First-principles data

[PBE] copper Σ5(310) tilt boundary with calcium as a segregated impurity: work of separation = 2.14 J/m², segregation energy = -1.87 eV per solute, segregation energy of the least bound solute = -1.87 eV, boundary expansion = 1.40 Å
[DFT (PBEsol)] GaAs(110) surface with an overlayer of platinum: work of separation = 4.80 J/m², pinning slope S = 0.10
[DFT (PBEsol)] Al on 2-plane MgS on InP(110): work of separation = 1.23 J/m², pinning slope S = 0.48
[DFT (PBEsol)] NbN/HfO₂ (1.4 nm)/SiO₂ (0.87 nm) stack with 3 N in the O plane, 4 Hf in the contact plane and 1 B in the second plane: work of separation = 8.20 J/m²
[DFT (PBE)] WC/2.3 nm HfO₂/0.5 nm SiO₂ gate stack (cap plane: 1 Al, O plane: 3 N): work of separation = 6.97 J/m²
[DFT (PBE)] type-B CoSi₂ on silicon doped at 2.5 × 10²⁰ cm⁻³ with boron occupying 2/3 of the sites in plane 1: work of separation = 1.97 J/m²
[DFT (PBE)] TiN/HfO₂ (2.3 nm)/SiO₂ (0.5 nm) with 3 N in the oxygen plane: work of separation = 6.93 J/m²
[DFT (PBE)] Zr3Si5 on Si, 1/3 B in plane 2, doped to 2.5 × 10²⁰ cm⁻³: work of separation = 2.75 J/m²